DFT results

| Compound | Symmetry | System | Theory | Remark | Result |
|---|---|---|---|---|---|
| tetragonal lead titanate | P4mm | platinum atom occupying a titanium lattice site (Pt(Ti)) | r2SCAN | - | Pt–O nearest-neighbour bond length for charge -4 2.01 Å; magnitude of the Pt displacement from its lattice site for defect charge -4 1.14 Å |
| C-type lanthanum oxide | - | platinum atom occupying a lanthanum lattice site (Pt(La)), substitutional on Wyckoff letter d (multiplicity 24), surrounded by 6 oxygen atoms averaging 2.45 Å away | HSE06 | - | Pt–O nearest-neighbour bond length for charge +3 1.87 Å; magnitude of the Pt displacement from its lattice site for defect charge +3 0.01 Å; Pt–O nearest-neighbour bond length for charge +2 1.98 Å; magnitude of the Pt displacement from its lattice site for defect charge +2 0.05 Å; Pt–O nearest-neighbour bond length for charge +1 2.10 Å; magnitude of the Pt displacement from its lattice site for defect charge +1 0.12 Å |
| ferroelectric LiTaO3 | R3c | Pt on Ta's site | r2SCAN | - | Pt–O nearest-neighbour bond length for charge +3 1.89 Å; magnitude of the Pt displacement from its lattice site for defect charge +3 0.12 Å; Pt–O nearest-neighbour bond length for charge +2 1.91 Å; magnitude of the Pt displacement from its lattice site for defect charge +2 0.10 Å; Pt–O nearest-neighbour bond length for charge +1 1.92 Å; magnitude of the Pt displacement from its lattice site for defect charge +1 0.09 Å |
| rhombohedral BaTiO3 | R3m | Pt on Ti's site | HSE06 | - | Pt–O nearest-neighbour bond length for charge 0 2.01 Å; magnitude of the Pt displacement from its lattice site for defect charge 0 0.19 Å; Pt–O nearest-neighbour bond length for charge -1 2.03 Å; magnitude of the Pt displacement from its lattice site for defect charge -1 0.17 Å; Pt–O nearest-neighbour bond length for charge -2 2.04 Å; magnitude of the Pt displacement from its lattice site for defect charge -2 0.15 Å |
| PZT 50/50 | R3m | platinum atom occupying a lead lattice site (Pt(Pb)), site 3a, first coordination shell 9 × O, average site–O distance 2.77 Å | r2SCAN | - | Pt–O nearest-neighbour bond length for charge 0 2.04 Å; magnitude of the Pt displacement from its lattice site for defect charge 0 1.52 Å |
| hexagonal germanium dioxide | - | platinum atom occupying a germanium lattice site (Pt(Ge)) | DD-RSH-CAM | this charge state isn't settled | Pt–O nearest-neighbour bond length for charge +6 1.89 Å; magnitude of the Pt displacement from its lattice site for defect charge +6 2.00 Å; Pt–O nearest-neighbour bond length for charge +5 1.90 Å; magnitude of the Pt displacement from its lattice site for defect charge +5 2.01 Å |
| ordered Hf₀.₅Zr₀.₅O₂ | P2₁ | platinum atom occupying a hafnium lattice site (Pt(Hf)), ordered alloy | r2SCAN | - | Pt–O nearest-neighbour bond length for charge +2 1.89 Å; magnitude of the Pt displacement from its lattice site for defect charge +2 0.33 Å; Pt–O nearest-neighbour bond length for charge +1 1.93 Å; magnitude of the Pt displacement from its lattice site for defect charge +1 0.34 Å; Pt–O nearest-neighbour bond length for charge -2 1.98 Å; magnitude of the Pt displacement from its lattice site for defect charge -2 0.88 Å |
| B-Nb2O5 | C2/c | Pt on Nb's site | DD-RSH-CAM | - | Pt–O nearest-neighbour bond length for charge +2 1.92 Å; magnitude of the Pt displacement from its lattice site for defect charge +2 0.27 Å; Pt–O nearest-neighbour bond length for charge 0 1.92 Å; magnitude of the Pt displacement from its lattice site for defect charge 0 0.24 Å; Pt–O nearest-neighbour bond length for charge -1 1.95 Å; magnitude of the Pt displacement from its lattice site for defect charge -1 0.24 Å |